DFT results

## (100) orthorhombic Zn2Mg5Ba surface (Immm)
r2SCAN meta-GGA results
surface energy: 0.74 J/m2

## InAs/AlSb interface on In0.046Al0.954Sb(110)
HSE06 with spin–orbit coupling results
electron barrier from the first layer into the second: 1.57 eV
hole barrier from the first layer into the second: -0.140 eV
calculated first layer's gap: 0.100 eV
calculated second layer's gap: 1.53 eV
expt.: the interface of AlSb with InAs: conduction band offset 1.35 eV (in size); the interface of InAs with AlSb: valence band offset 0.11 eV (AlSb's edge is the higher, 300 K)

## Fm-3m VN(100) on R-3m Ba3P2O8(0001)
r2SCAN+rVV10 results
remark: this method failed a lab check: work of separation
work of separation: 0.434 J/m²

## I4/mmm Cs2HgO2(001) on Fm-3m Mg2Ge(110), coincidence cell 3
r2SCAN+rVV10 with HSE06 band edges results
valence offset (film less substrate): -0.111 eV
conduction offset (film less substrate): 2.88 eV

## Pm-3m NiAl(111) on Fm-3m Rh(111)
r2SCAN+rVV10 results
work of separation: 4.16 J/m²
shortest distance across: 2.25 Å
contact potential: -0.944 eV

## Fddd RuGa2(010) covered by P42/mnm TaO2(100)
r2SCAN+rVV10 results
shortest distance across: 2.04 Å
interface dipole: 0.261 eV

## R-3m Bi(0001) on I4/mmm Gd2BiO2(103)
r2SCAN+rVV10 results
work of separation: 0.601 J/m²
shortest distance across: 3.21 Å
contact potential: 0.281 eV

## F-43m CdSe(110) covered by C2221 Y3TaO7(100)
r2SCAN+rVV10 results
work of separation: 0.829 J/m²
shortest distance across: 2.19 Å
interface dipole: -2.00 eV

## Pm-3m CsPbBr3(110) on F-43m InP(110)
r2SCAN+rVV10 with HSE06 band edges results
valence offset (film less substrate): 0.0851 eV
conduction offset (film less substrate): -0.275 eV

## Fm-3m SrTe(100) on Fm-3m Mg2Sn(110)
r2SCAN+rVV10 with HSE06 band edges results
valence offset (film less substrate): -2.00 eV
conduction offset (film less substrate): 0.160 eV

## R-3m RbHoO2(10-11) on I-42d MgGeP2(110)
r2SCAN+rVV10 with HSE06 band edges results
remark: 4f levels left out
valence offset (film less substrate): -2.57 eV
conduction offset (film less substrate): 0.411 eV

## Pnma Ca3SiO(110) on R-3m YOF(0001)
r2SCAN+rVV10 with HSE06 band edges results
valence offset (film less substrate): 5.65 eV
conduction offset (film less substrate): -0.455 eV

## Fm-3m PbSe(111) on R-3m TlSbTe2(0001)
r2SCAN+rVV10 with HSE06 band edges results
valence offset (film less substrate): -0.310 eV
conduction offset (film less substrate): -0.111 eV

## Au(110)/1L PdSe2
r2SCAN+rVV10 results
unrelaxed work of separation: 1.01 J/m²
spacing: 2.08 Å
work function of the contact: 5.00 eV
change of vacuum level on adding the sheet: -0.260 eV

## LaAl0.75Sc0.25O3/AgTa0.5Sb0.5O3 interface on LaAl0.75Sc0.25O3(001)
a dielectric-dependent hybrid with spin–orbit coupling results
remark: this method failed a lab check: barrier for electrons
electron barrier from the first layer into the second: -1.68 eV

## F-43m CdSe(100) on P4/nmm SrTiN2(001)
r2SCAN+rVV10 results
work of separation: 0.860 J/m²
shortest distance across: 2.19 Å
interface dipole: 1.93 eV

## Fm-3m Ag(110) on P-62m CaAgP(10-10)
r2SCAN+rVV10 results
remark: this method failed a lab check: work of separation
work of separation: 1.80 J/m²

## film of Ag(001) on YOF(0001) (rhombohedral oxyfluoride type)
r2SCAN+rVV10 with HSE06 band edges results
electron barrier: 2.90 eV

## a-HfO2 covered by Ti3W
r2SCAN meta-GGA results
remark: a learned potential made the glass; this method failed a lab check: effective work function on HfO₂
effective work function: 3.59 eV

## P-3m1 La2O3(0001) on Pmn21 Cu2MgSiS4(110)
r2SCAN+rVV10 with HSE06 band edges results
valence offset (film less substrate): -1.51 eV
conduction offset (film less substrate): 0.656 eV

## Ag(111) on Na2O(111) (antifluorite structure)
r2SCAN+rVV10 with HSE06 band edges results
electron barrier: 2.49 eV

## film of K(110) on Si-ended Ti3SiC2(0001) (312 MAX type)
r2SCAN+rVV10 results
work of separation: 1.28 J/m²
work of adhesion (at most twice the metal's surface energy): 0.265 J/m²
contact angle: 0 degrees
spacing: 2.24 Å

## Ag(111) on HfC(001) (rock salt structure)
r2SCAN+rVV10 results
work of separation: 1.71 J/m²
work of adhesion (at most twice the metal's surface energy): 1.71 J/m²
contact angle: 67.9 degrees
spacing: 2.44 Å

## F-43m InP(110) covered by P42/mnm MgF2(110)
r2SCAN+rVV10 results
work of separation: 0.313 J/m²
shortest distance across: 2.37 Å
interface dipole: -0.00102 eV